Relaxed structures from a DFT study of interstitial B at the Si core of the basal 90° Shockley partial in SiC (P63mc)

They can include metastable forms and reference structures, such as a clean host or a free molecule. Learned potentials proposed many of the starting structures, and made any amorphous part.

The defect in the dipole's cell (BC448Si448, charge -2, net moment 1 μB), relaxed in r2SCAN:
897
Lattice="19.5527 -20.1928 -1.5565 17.7566 20.1928 1.5522 0 0 12.3107" pbc="T T T"
Si 8.977 -2.388 -0.185
C 8.893 -5.505 -0.064
C 17.578 -17.971 -0.018
Si 19.365 -17.345 -0.012
C 19.452 -15.452 -0.013
Si 15.933 -14.803 -0.012
Si 21.24 -14.824 -0.013
C 15.969 -12.91 -0.012
C 21.283 -12.922 -0.015
Si 14.203 -12.283 -0.015
Si 19.511 -12.289 -0.014
Si 24.853 -12.306 -0.022
C 14.205 -10.407 -0.015
C 19.522 -10.397 -0.013
C 24.868 -10.398 -0.017
Si 12.43 -9.795 -0.017
Si 17.744 -9.768 -0.013
Si 28.436 -9.761 -0.02
Si 23.087 -9.75 -0.014
C 12.414 -7.92 -0.021
C 17.723 -7.876 -0.011
C 23.081 -7.845 -0.011
C 28.451 -7.841 -0.016
Si 8.886 -7.355 -0.037
Si 14.174 -7.287 -0.013
Si 19.495 -7.239 -0.01
Si 24.867 -7.184 -0.012
Si 30.246 -7.224 -0.014
C 14.132 -5.409 -0.009
C 19.438 -5.351 -0.006
C 24.842 -5.29 -0.009
C 30.29 -5.327 -0.011
Si 10.648 -4.89 -0.02
Si 5.413 -4.813 -0.023
Si 15.878 -4.75 -0.005
Si 21.208 -4.699 -0.007
Si 32.101 -4.71 -0.01
Si 26.654 -4.585 -0.001
C 10.654 -3.058 -0.009
C 5.496 -2.926 -0.02
C 15.773 -2.859 0.004
C 21.078 -2.807 -0.005
C 32.214 -2.811 -0.009
B 26.636 -2.558 0.011
Si 13.99 -2.257 0.005
Si 3.795 -2.239 0.009
Si 19.265 -2.196 0
Si 30.426 -2.159 -0.017
Si 24.66 -2.051 -0.001
C 13.78 -0.369 0.03
C 19.029 -0.311 0.009
C 36.014 -0.309 -0.009
C 4.059 -0.346 0.07
Si 5.933 0.243 0.122
Si 11.989 0.226 0.072
Si 27.11 0.59 0.62
Si 9.405 0.202 1.202
C 8.075 -3.029 1.362
C 8.964 2.093 1.412
C 20.233 -17.981 1.531
Si 22.038 -17.362 1.535
C 22.118 -15.466 1.527
C 16.807 -15.436 1.525
Si 18.582 -14.811 1.525
Si 23.918 -14.849 1.52
C 13.325 -12.885 1.526
C 18.623 -12.914 1.525
C 23.953 -12.939 1.519
Si 16.856 -12.285 1.525
Si 22.178 -12.293 1.524
C 11.55 -10.411 1.523
C 16.861 -10.401 1.525
C 22.193 -10.394 1.525
C 27.542 -10.413 1.519
Si 9.773 -9.808 1.52
Si 15.085 -9.78 1.525
Si 20.411 -9.759 1.526
Si 25.763 -9.748 1.522
C 9.767 -7.942 1.509
C 15.065 -7.896 1.524
C 20.395 -7.861 1.529
C 25.769 -7.833 1.526
Si 11.532 -7.328 1.524
Si 16.828 -7.258 1.528
Si 22.175 -7.216 1.527
Si 27.559 -7.182 1.528
C 6.261 -5.455 1.514
C 11.512 -5.466 1.528
C 16.774 -5.373 1.533
C 22.126 -5.325 1.53
C 27.576 -5.283 1.538
Si 8.033 -4.878 1.456
Si 13.245 -4.79 1.53
Si 18.531 -4.725 1.534
Si 23.908 -4.653 1.519
Si 29.396 -4.661 1.531
C 2.897 -2.872 1.54
C 13.168 -2.899 1.543
C 18.409 -2.833 1.54
C 23.764 -2.762 1.531
C 29.509 -2.77 1.547
Si 6.376 -2.359 1.525
Si 11.398 -2.313 1.526
Si 16.611 -2.218 1.546
Si 21.941 -2.167 1.537
Si 33.143 -2.186 1.532
C 1.351 -0.319 1.548
C 21.665 -0.283 1.542
C 33.382 -0.292 1.51
Si 19.88 0.329 1.548
Si 35.169 0.328 1.527
Si 29.961 0.383 1.54
Si 25.011 0.564 1.484
C 3.353 2.193 1.549
C 19.708 2.224 1.548
Si 5.18 2.797 1.543
Si 10.749 2.755 1.515
Si 16.149 2.819 1.549
Si 21.454 2.871 1.547
Si 31.853 2.884 1.542
C 5.247 4.697 1.534
C 10.685 4.656 1.53
C 16.063 4.71 1.544
C 21.385 4.759 1.549
C 31.919 4.774 1.542
Si 7.054 5.308 1.507
Si 12.467 5.312 1.539
Si 17.835 5.353 1.545
Si 28.416 5.453 1.543
C 7.077 7.228 1.524
C 12.443 7.221 1.54
C 17.796 7.25 1.544
C 23.113 7.294 1.546
C 28.423 7.322 1.539
Si 10.654 7.851 1.536
Si 16.013 7.866 1.543
Si 21.338 7.889 1.544
Si 26.647 7.914 1.541
C 10.661 9.764 1.54
C 16.009 9.76 1.542
C 21.328 9.769 1.542
C 26.644 9.778 1.534
Si 14.232 10.396 1.542
Si 19.558 10.396 1.542
Si 24.868 10.383 1.538
C 14.259 12.3 1.544
C 19.575 12.287 1.543
C 24.868 12.252 1.534
Si 16.045 12.925 1.544
Si 21.35 12.898 1.54
C 16.107 14.818 1.547
C 21.395 14.781 1.541
Si 17.899 15.447 1.548
Si 27.708 -2.061 1.598
C 11.153 -0.424 1.593
C 16.381 -0.333 1.566
Si 3.154 0.302 1.566
Si 14.566 0.281 1.587
C 14.375 2.175 1.552
C 30.088 2.283 1.557
C 24.868 2.43 1.564
Si 26.628 3.02 1.609
C 26.647 4.872 1.574
Si 23.138 5.413 1.551
C 18.017 17.343 1.554
Si 16.266 17.988 1.551
C 6.747 -0.523 1.758
C 28.227 -0.222 1.795
C 8.278 -0.528 2.472
Si 8.811 -2.359 2.906
Si 8.886 -7.341 3.044
C 8.882 -5.48 3.019
Si 10.621 -4.834 3.049
Si 24.679 -2.11 3.038
C 24.332 -0.23 3.042
C 30.843 -0.249 3.039
Si 7.939 2.718 2.971
C 7.952 4.64 3.025
C 17.581 -17.967 3.065
Si 19.366 -17.343 3.068
C 19.453 -15.449 3.066
Si 15.948 -14.785 3.065
Si 21.239 -14.822 3.065
C 15.978 -12.899 3.065
C 21.282 -12.921 3.063
Si 14.208 -12.281 3.066
Si 19.511 -12.288 3.065
Si 24.855 -12.308 3.056
C 14.208 -10.406 3.065
C 19.521 -10.397 3.066
C 24.869 -10.399 3.061
Si 12.432 -9.798 3.062
Si 17.743 -9.768 3.066
Si 23.087 -9.751 3.064
Si 28.436 -9.761 3.061
C 12.42 -7.928 3.058
C 17.722 -7.876 3.067
C 23.081 -7.843 3.066
C 28.451 -7.841 3.069
Si 14.176 -7.287 3.063
Si 19.494 -7.239 3.068
Si 24.867 -7.187 3.062
Si 30.242 -7.21 3.073
C 14.135 -5.41 3.065
C 19.438 -5.351 3.072
C 24.839 -5.282 3.062
C 30.28 -5.299 3.083
Si 5.414 -4.818 3.064
Si 15.878 -4.749 3.072
Si 21.208 -4.7 3.07
Si 32.101 -4.703 3.073
Si 26.636 -4.609 3.054
C 5.501 -2.94 3.072
C 10.577 -2.939 3.056
C 15.769 -2.856 3.081
C 21.076 -2.809 3.079
C 32.215 -2.81 3.083
C 26.579 -2.691 3.069
Si 13.981 -2.251 3.087
Si 3.79 -2.248 3.08
Si 19.266 -2.197 3.081
Si 30.44 -2.116 3.073
C 13.693 -0.369 3.143
C 3.974 -0.35 3.11
C 19.037 -0.313 3.085
C 36.02 -0.306 3.075
Si 5.766 0.24 3.146
Si 0.511 0.319 3.092
Si 17.243 0.309 3.093
Si 22.519 0.36 3.071
Si 32.579 0.353 3.061
C 6.066 2.13 3.067
C 11.658 2.117 3.087
C 17.061 2.203 3.086
C 22.33 2.255 3.091
C 32.718 2.251 3.074
C 27.523 2.391 3.136
Si 13.449 2.779 3.091
Si 18.818 2.842 3.086
Si 24.044 2.947 3.112
Si 34.486 2.865 3.075
Si 29.275 2.996 3.087
C 13.373 4.677 3.081
C 18.734 4.731 3.084
C 24.013 4.822 3.105
C 29.297 4.853 3.078
Si 9.756 5.277 3.064
Si 15.155 5.332 3.083
Si 20.495 5.375 3.086
Si 31.066 5.431 3.079
Si 25.766 5.466 3.1
C 9.757 7.203 3.074
C 15.121 7.234 3.082
C 20.459 7.266 3.084
C 25.761 7.33 3.086
Si 7.978 7.864 3.067
Si 13.334 7.855 3.081
Si 18.682 7.877 3.082
Si 23.987 7.91 3.085
Si 29.308 7.916 3.078
C 13.336 9.758 3.081
C 18.673 9.765 3.081
C 23.981 9.778 3.079
Si 11.557 10.411 3.081
Si 16.9 10.396 3.081
Si 22.21 10.393 3.08
C 11.581 12.325 3.087
C 16.924 12.293 3.082
C 22.219 12.273 3.079
Si 13.374 12.941 3.084
Si 18.703 12.916 3.082
Si 23.993 12.868 3.072
C 13.431 14.837 3.088
C 18.762 14.806 3.085
Si 20.545 15.427 3.083
Si 15.234 15.46 3.088
C 15.354 17.356 3.092
Si 18.92 17.977 3.093
Si 11.818 0.217 3.188
Si 27.898 0.576 3.445
Si 8.339 0.212 4.293
C 8.061 -3.008 4.496
Si 29.985 0.536 4.502
C 8.793 2.079 4.502
C 20.228 -17.98 4.609
Si 22.033 -17.36 4.611
C 22.117 -15.465 4.603
C 16.805 -15.437 4.605
Si 18.581 -14.812 4.606
Si 23.916 -14.848 4.596
C 13.324 -12.889 4.604
C 18.623 -12.915 4.605
C 23.953 -12.938 4.596
Si 16.855 -12.285 4.606
Si 22.178 -12.293 4.601
C 11.55 -10.411 4.601
C 16.86 -10.401 4.606
C 22.192 -10.394 4.603
C 27.54 -10.413 4.596
Si 9.774 -9.81 4.597
Si 15.085 -9.779 4.604
Si 20.411 -9.759 4.605
Si 25.763 -9.748 4.6
C 9.768 -7.945 4.583
C 15.064 -7.894 4.604
C 20.396 -7.86 4.607
C 25.767 -7.828 4.603
Si 11.531 -7.326 4.588
Si 16.827 -7.258 4.607
Si 22.176 -7.216 4.606
Si 27.553 -7.174 4.604
C 6.261 -5.462 4.596
C 11.51 -5.46 4.582
C 16.774 -5.373 4.61
C 22.13 -5.322 4.609
C 27.548 -5.249 4.61
Si 8.024 -4.869 4.555
Si 13.251 -4.801 4.604
Si 18.531 -4.726 4.612
Si 23.914 -4.658 4.603
Si 29.35 -4.603 4.603
C 2.901 -2.866 4.621
C 13.182 -2.921 4.615
C 18.408 -2.834 4.619
C 23.809 -2.761 4.603
C 29.358 -2.629 4.601
Si 11.417 -2.367 4.627
Si 6.38 -2.3 4.608
Si 16.612 -2.219 4.621
Si 21.956 -2.166 4.613
Si 33.151 -2.181 4.608
Si 27.37 -2.057 4.636
C 1.364 -0.318 4.644
C 16.395 -0.333 4.628
C 21.684 -0.287 4.612
C 33.396 -0.289 4.607
Si 14.591 0.283 4.643
Si 19.889 0.327 4.62
Si 35.174 0.332 4.616
Si 25.084 0.391 4.621
C 3.366 2.188 4.635
C 14.391 2.177 4.625
C 19.708 2.222 4.625
C 24.945 2.299 4.629
C 30.151 2.396 4.613
Si 10.68 2.682 4.599
Si 5.199 2.783 4.627
Si 16.156 2.821 4.624
Si 21.454 2.863 4.63
Si 31.896 2.932 4.615
Si 26.654 3.003 4.646
C 10.652 4.616 4.61
C 5.253 4.687 4.614
C 16.066 4.712 4.621
C 21.383 4.755 4.626
C 31.943 4.808 4.616
C 26.648 4.862 4.631
Si 7.061 5.295 4.587
Si 12.45 5.292 4.616
Si 17.837 5.354 4.622
Si 23.131 5.421 4.633
Si 28.418 5.452 4.624
C 7.079 7.22 4.602
C 12.435 7.21 4.617
C 17.797 7.25 4.621
C 23.108 7.299 4.625
C 28.423 7.322 4.619
Si 10.652 7.851 4.613
Si 16.014 7.867 4.62
Si 21.336 7.892 4.623
Si 26.647 7.92 4.621
C 10.66 9.763 4.617
C 16.01 9.76 4.62
C 21.326 9.771 4.619
C 26.644 9.781 4.613
Si 14.233 10.398 4.619
Si 19.558 10.396 4.62
Si 24.869 10.388 4.615
C 14.261 12.301 4.622
C 19.575 12.286 4.621
C 24.869 12.258 4.611
Si 16.047 12.925 4.622
Si 21.349 12.898 4.619
C 16.109 14.818 4.625
C 21.394 14.779 4.62
Si 17.901 15.448 4.625
C 18.021 17.345 4.632
Si 16.27 17.99 4.63
C 6.595 -0.403 4.687
C 26.845 -0.233 4.679
Si 3.18 0.298 4.668
C 11.023 -0.537 4.837
C 9.482 -0.557 5.513
Si 8.977 -2.388 5.971
C 17.571 -17.971 6.146
Si 19.361 -17.346 6.149
C 19.45 -15.453 6.146
Si 15.931 -14.804 6.142
Si 21.239 -14.825 6.144
C 15.969 -12.911 6.142
C 21.282 -12.922 6.142
Si 14.203 -12.283 6.144
Si 19.51 -12.29 6.144
Si 24.853 -12.306 6.134
C 14.205 -10.407 6.143
C 19.522 -10.398 6.144
C 24.868 -10.397 6.139
Si 12.43 -9.796 6.14
Si 17.743 -9.769 6.145
Si 23.087 -9.75 6.142
Si 28.435 -9.76 6.135
C 12.414 -7.92 6.136
C 17.723 -7.876 6.146
C 23.08 -7.843 6.145
C 28.45 -7.836 6.14
Si 8.886 -7.355 6.119
Si 14.174 -7.287 6.143
Si 19.495 -7.239 6.147
Si 24.865 -7.189 6.144
Si 30.243 -7.21 6.132
C 8.893 -5.505 6.092
C 14.132 -5.409 6.147
C 19.44 -5.351 6.15
C 24.836 -5.285 6.149
C 30.277 -5.297 6.127
Si 10.648 -4.89 6.136
Si 5.413 -4.813 6.134
Si 21.21 -4.7 6.149
Si 32.095 -4.697 6.138
C 10.654 -3.058 6.147
C 5.496 -2.926 6.136
C 32.191 -2.797 6.132
Si 30.401 -2.107 6.12
C 30.725 -0.224 6.076
Si 32.523 0.359 6.121
C 11.684 2.118 6.142
Si 7.95 2.722 6.09
C 7.955 4.643 6.125
Si 9.757 5.28 6.144
Si 7.977 7.864 6.144
Si 15.878 -4.751 6.15
Si 26.629 -4.612 6.165
C 15.772 -2.86 6.159
C 21.085 -2.809 6.153
C 26.567 -2.693 6.2
Si 13.99 -2.257 6.16
Si 3.796 -2.239 6.166
Si 19.269 -2.198 6.156
Si 24.646 -2.101 6.174
C 13.779 -0.369 6.185
C 4.058 -0.346 6.227
C 19.038 -0.313 6.161
C 24.268 -0.254 6.173
C 36.013 -0.306 6.159
Si 11.989 0.226 6.227
Si 0.498 0.321 6.172
Si 17.234 0.308 6.17
Si 22.515 0.344 6.167
C 6.097 2.139 6.183
C 17.058 2.202 6.166
C 22.339 2.246 6.161
C 32.709 2.251 6.152
C 27.514 2.416 6.167
Si 13.461 2.791 6.154
Si 18.818 2.839 6.165
Si 24.065 2.921 6.166
Si 34.48 2.863 6.157
Si 29.267 2.96 6.152
C 13.378 4.684 6.156
C 18.732 4.73 6.162
C 24.02 4.805 6.159
C 29.295 4.834 6.16
Si 15.157 5.335 6.158
Si 20.495 5.372 6.164
Si 31.062 5.424 6.156
Si 25.77 5.458 6.168
C 9.757 7.205 6.15
C 15.122 7.236 6.158
C 20.458 7.264 6.161
C 25.762 7.325 6.16
Si 13.334 7.855 6.155
Si 18.681 7.876 6.16
Si 23.989 7.91 6.161
Si 29.309 7.916 6.158
C 13.337 9.757 6.156
C 18.673 9.764 6.159
C 23.982 9.778 6.155
Si 11.558 10.409 6.156
Si 16.901 10.395 6.159
Si 22.211 10.392 6.158
C 11.584 12.322 6.159
C 16.925 12.293 6.16
C 22.219 12.272 6.157
Si 13.377 12.941 6.161
Si 18.704 12.917 6.16
Si 23.994 12.866 6.152
C 13.434 14.837 6.164
C 18.763 14.807 6.163
Si 20.546 15.429 6.162
Si 15.237 15.46 6.164
C 15.359 17.356 6.169
Si 18.923 17.978 6.175
Si 5.933 0.243 6.277
Si 27.181 0.585 6.315
Si 9.405 0.202 7.357
C 8.075 -3.029 7.518
C 28.213 -0.246 7.538
Si 8.033 -4.878 7.612
Si 29.923 0.387 7.637
C 8.964 2.093 7.568
C 20.229 -17.983 7.689
Si 22.036 -17.364 7.691
C 22.117 -15.468 7.684
C 16.794 -15.445 7.682
Si 18.573 -14.816 7.683
Si 23.917 -14.85 7.676
C 13.323 -12.897 7.681
C 18.619 -12.918 7.682
C 23.953 -12.939 7.675
Si 16.85 -12.292 7.682
Si 22.178 -12.293 7.68
C 11.55 -10.415 7.68
C 16.859 -10.405 7.683
C 22.193 -10.393 7.682
C 27.541 -10.413 7.673
Si 9.774 -9.811 7.677
Si 15.084 -9.783 7.682
Si 20.411 -9.76 7.683
Si 25.763 -9.748 7.678
C 9.767 -7.944 7.665
C 15.065 -7.898 7.681
C 20.396 -7.861 7.685
C 25.769 -7.829 7.682
Si 11.532 -7.329 7.68
Si 16.827 -7.259 7.684
Si 22.176 -7.217 7.686
Si 27.558 -7.182 7.684
C 6.261 -5.456 7.67
C 11.511 -5.467 7.684
C 16.774 -5.374 7.688
C 22.127 -5.326 7.689
C 27.569 -5.267 7.686
Si 13.245 -4.79 7.685
Si 18.531 -4.725 7.689
Si 23.908 -4.661 7.693
Si 29.398 -4.663 7.68
C 2.897 -2.872 7.696
C 13.168 -2.899 7.698
C 18.408 -2.834 7.694
C 23.786 -2.776 7.7
C 29.478 -2.769 7.673
Si 6.377 -2.359 7.681
Si 11.398 -2.313 7.682
Si 16.611 -2.218 7.7
Si 21.949 -2.166 7.698
Si 33.135 -2.184 7.676
Si 27.676 -2.076 7.659
C 11.153 -0.424 7.748
C 1.35 -0.319 7.708
C 16.382 -0.333 7.718
C 21.666 -0.29 7.697
C 33.345 -0.289 7.679
Si 3.153 0.302 7.723
Si 14.566 0.281 7.74
Si 19.884 0.327 7.7
Si 35.149 0.329 7.692
Si 25.198 0.524 7.707
C 3.352 2.193 7.706
C 14.375 2.175 7.707
C 19.712 2.222 7.701
C 30.081 2.281 7.685
C 24.914 2.39 7.713
Si 5.179 2.797 7.699
Si 10.749 2.755 7.671
Si 16.148 2.818 7.703
Si 21.463 2.861 7.701
Si 31.845 2.881 7.689
Si 26.646 3.029 7.708
C 5.246 4.696 7.69
C 10.685 4.656 7.686
C 16.062 4.71 7.699
C 21.387 4.753 7.701
C 31.917 4.772 7.693
C 26.654 4.879 7.706
Si 7.054 5.308 7.663
Si 12.467 5.312 7.695
Si 17.834 5.353 7.7
Si 23.141 5.408 7.702
Si 28.423 5.45 7.701
C 7.076 7.227 7.68
C 12.443 7.221 7.695
C 17.795 7.25 7.699
C 23.113 7.291 7.698
C 28.426 7.321 7.697
Si 10.653 7.851 7.691
Si 16.012 7.866 7.698
Si 21.339 7.889 7.698
Si 26.649 7.911 7.7
C 10.66 9.764 7.693
C 16.01 9.76 7.698
C 21.329 9.768 7.697
C 26.645 9.777 7.691
Si 14.233 10.396 7.696
Si 19.559 10.395 7.698
Si 24.869 10.383 7.694
C 14.261 12.299 7.698
C 19.576 12.286 7.699
C 24.869 12.252 7.689
Si 16.047 12.925 7.699
Si 21.35 12.898 7.696
C 16.109 14.817 7.702
C 21.395 14.781 7.698
Si 17.9 15.447 7.703
C 18.02 17.344 7.709
Si 16.27 17.99 7.707
C 6.747 -0.523 7.913
C 8.279 -0.529 8.628
Si 27.318 0.515 8.986
Si 8.811 -2.359 9.061
Si 7.939 2.718 9.127
C 17.565 -17.973 9.219
Si 19.356 -17.347 9.223
C 19.447 -15.453 9.221
Si 15.926 -14.809 9.222
Si 21.236 -14.824 9.22
C 15.967 -12.916 9.221
C 21.28 -12.922 9.218
Si 14.202 -12.289 9.221
Si 19.508 -12.291 9.22
Si 24.855 -12.308 9.211
C 14.206 -10.412 9.22
C 19.521 -10.398 9.221
C 24.87 -10.399 9.216
Si 12.432 -9.801 9.218
Si 17.743 -9.77 9.221
Si 28.436 -9.763 9.213
Si 23.089 -9.748 9.22
C 12.42 -7.93 9.213
C 17.722 -7.877 9.223
C 23.085 -7.838 9.223
C 28.453 -7.845 9.217
Si 8.886 -7.343 9.199
Si 14.176 -7.288 9.218
Si 19.494 -7.239 9.224
Si 24.872 -7.18 9.225
Si 30.248 -7.226 9.217
C 8.882 -5.481 9.174
C 14.135 -5.41 9.22
C 19.438 -5.352 9.228
C 24.851 -5.27 9.227
C 30.292 -5.33 9.216
Si 5.414 -4.819 9.219
Si 10.621 -4.834 9.204
Si 15.877 -4.749 9.227
Si 21.207 -4.7 9.229
Si 32.103 -4.711 9.218
Si 26.653 -4.585 9.219
C 5.501 -2.941 9.228
C 10.577 -2.939 9.212
C 15.769 -2.856 9.236
C 21.073 -2.811 9.23
C 32.221 -2.815 9.214
C 26.634 -2.633 9.173
Si 13.981 -2.251 9.242
Si 3.791 -2.249 9.235
Si 19.264 -2.197 9.233
Si 30.442 -2.154 9.214
Si 24.68 -2.09 9.228
C 19.031 -0.313 9.235
C 30.706 -0.261 9.211
C 36.007 -0.308 9.233
C 24.285 -0.249 9.212
Si 0.504 0.318 9.249
Si 17.24 0.309 9.245
Si 22.511 0.346 9.232
Si 32.495 0.343 9.225
C 6.067 2.13 9.222
C 11.658 2.117 9.242
C 17.06 2.203 9.24
C 22.335 2.25 9.241
C 32.679 2.237 9.234
C 27.506 2.384 9.218
Si 13.449 2.779 9.246
Si 18.818 2.842 9.237
Si 24.056 2.939 9.249
Si 29.245 2.938 9.227
Si 34.459 2.856 9.235
C 7.952 4.639 9.18
C 13.373 4.677 9.236
C 18.733 4.731 9.237
C 24.017 4.816 9.248
C 29.294 4.818 9.234
Si 9.757 5.277 9.219
Si 15.155 5.331 9.238
Si 20.496 5.375 9.237
Si 31.054 5.412 9.234
C 9.757 7.203 9.228
C 15.121 7.234 9.237
C 20.459 7.266 9.236
C 25.766 7.313 9.243
Si 7.977 7.863 9.222
Si 13.334 7.855 9.236
Si 18.682 7.877 9.237
Si 23.992 7.903 9.238
Si 29.308 7.909 9.236
C 13.336 9.758 9.235
C 18.673 9.764 9.236
C 23.984 9.773 9.233
Si 11.558 10.41 9.23
Si 16.901 10.396 9.237
Si 22.213 10.39 9.235
C 11.582 12.324 9.229
C 16.925 12.293 9.238
C 22.22 12.272 9.234
Si 13.375 12.942 9.233
Si 18.704 12.916 9.238
Si 23.994 12.867 9.228
C 13.43 14.838 9.232
C 18.762 14.806 9.241
Si 20.545 15.426 9.239
Si 15.233 15.461 9.238
C 15.35 17.36 9.238
Si 18.919 17.977 9.25
C 3.976 -0.35 9.265
C 13.693 -0.369 9.297
Si 5.767 0.24 9.301
Si 11.819 0.217 9.343
Si 25.778 5.44 9.255
Si 8.34 0.212 10.449
C 28.067 -0.233 10.493
C 9.768 -7.946 10.737
Si 11.531 -7.326 10.743
C 11.51 -5.461 10.737
Si 8.024 -4.87 10.71
C 8.061 -3.008 10.651
C 29.507 -2.778 10.739
Si 27.674 -2.077 10.699
Si 29.822 0.395 10.739
C 8.793 2.079 10.658
Si 7.061 5.295 10.742
C 20.228 -17.981 10.76
Si 22.033 -17.36 10.764
C 22.116 -15.466 10.757
C 16.796 -15.445 10.76
Si 18.575 -14.816 10.76
Si 23.916 -14.848 10.75
C 13.319 -12.9 10.76
C 18.619 -12.918 10.759
C 23.953 -12.939 10.75
Si 16.851 -12.291 10.759
Si 22.178 -12.293 10.755
C 11.55 -10.415 10.755
C 16.859 -10.405 10.759
C 22.193 -10.394 10.757
C 27.542 -10.414 10.751
Si 9.774 -9.812 10.75
Si 15.084 -9.781 10.758
Si 20.412 -9.759 10.759
Si 25.764 -9.747 10.755
C 15.064 -7.895 10.758
C 20.397 -7.86 10.762
C 25.77 -7.83 10.759
Si 16.827 -7.258 10.761
Si 22.178 -7.213 10.763
Si 27.557 -7.176 10.755
C 6.261 -5.463 10.751
C 16.773 -5.373 10.765
C 22.131 -5.321 10.765
C 27.572 -5.266 10.753
Si 13.251 -4.801 10.759
Si 18.53 -4.725 10.767
Si 29.396 -4.667 10.757
Si 23.917 -4.645 10.772
C 2.899 -2.866 10.775
C 13.182 -2.921 10.77
C 18.408 -2.833 10.772
C 23.787 -2.754 10.761
Si 11.417 -2.367 10.782
Si 6.38 -2.3 10.763
Si 16.612 -2.218 10.775
Si 21.95 -2.162 10.763
Si 33.141 -2.191 10.76
C 6.596 -0.403 10.843
C 1.365 -0.32 10.796
C 16.395 -0.333 10.783
C 21.647 -0.285 10.765
C 33.354 -0.296 10.758
Si 3.181 0.297 10.822
Si 14.591 0.284 10.798
Si 19.871 0.328 10.773
Si 35.149 0.327 10.768
Si 25.095 0.448 10.754
C 3.366 2.187 10.789
C 14.391 2.177 10.78
C 19.703 2.224 10.777
C 24.913 2.335 10.783
C 30.048 2.283 10.779
Si 10.681 2.682 10.754
Si 5.199 2.782 10.782
Si 16.156 2.822 10.779
Si 21.45 2.87 10.773
Si 26.659 2.923 10.801
Si 31.824 2.875 10.773
C 10.652 4.616 10.765
C 5.254 4.686 10.769
C 16.067 4.712 10.776
C 21.382 4.759 10.776
C 26.66 4.813 10.79
C 31.911 4.766 10.774
Si 12.45 5.292 10.772
Si 17.837 5.355 10.776
Si 23.133 5.422 10.778
Si 28.419 5.425 10.778
C 7.079 7.22 10.757
C 12.435 7.209 10.772
C 17.797 7.251 10.776
C 23.109 7.298 10.776
C 28.424 7.305 10.774
Si 10.653 7.851 10.768
Si 16.014 7.866 10.775
Si 21.337 7.891 10.776
Si 26.651 7.909 10.776
C 10.662 9.763 10.77
C 16.01 9.76 10.775
C 21.327 9.77 10.774
C 26.645 9.773 10.768
Si 14.232 10.398 10.773
Si 19.558 10.396 10.775
Si 24.871 10.383 10.77
C 14.259 12.302 10.774
C 19.575 12.286 10.776
C 24.87 12.255 10.766
Si 16.045 12.926 10.776
Si 21.349 12.897 10.774
C 16.107 14.819 10.777
C 21.394 14.778 10.776
Si 17.899 15.448 10.78
C 18.016 17.346 10.786
Si 16.263 17.989 10.783
C 11.023 -0.537 10.992
C 26.822 -0.004 11.258
C 9.482 -0.557 11.668
Si 7.95 2.722 12.245
C 30.691 -0.263 12.274
C 24.211 -0.193 12.285
Si 0.499 0.319 12.32
Si 17.23 0.309 12.328
Si 32.501 0.343 12.291
Si 22.47 0.373 12.298
C 6.098 2.139 12.338
C 11.684 2.118 12.298
C 17.057 2.203 12.321
C 32.683 2.236 12.307
C 22.317 2.268 12.313
Si 13.462 2.791 12.31
Si 18.816 2.841 12.318
Si 29.232 2.923 12.341
Si 34.464 2.855 12.309
Si 24.04 2.953 12.311
C 7.956 4.643 12.28
C 13.379 4.684 12.312
C 18.733 4.731 12.317
C 24.013 4.824 12.314
C 29.285 4.807 12.321
Si 9.757 5.281 12.299
Si 15.158 5.335 12.313
Si 20.496 5.374 12.317
Si 25.777 5.437 12.321
Si 31.049 5.407 12.314
C 9.758 7.206 12.306
C 15.123 7.236 12.313
C 20.459 7.266 12.316
C 25.767 7.311 12.314
Si 7.978 7.864 12.3
Si 13.335 7.854 12.31
Si 18.682 7.877 12.315
Si 23.992 7.902 12.315
Si 29.307 7.91 12.31
C 13.338 9.756 12.311
C 18.673 9.764 12.314
C 23.984 9.772 12.31
Si 11.559 10.406 12.311
Si 16.9 10.396 12.314
Si 22.212 10.39 12.312
C 11.584 12.316 12.313
C 16.923 12.294 12.315
C 22.22 12.271 12.312
Si 13.375 12.939 12.315
Si 18.703 12.917 12.315
Si 23.994 12.864 12.306
C 13.433 14.835 12.316
C 18.761 14.807 12.318
Si 20.545 15.429 12.317
Si 15.234 15.459 12.318
C 15.353 17.356 12.321
Si 18.92 17.977 12.329
C 27.48 2.381 12.415
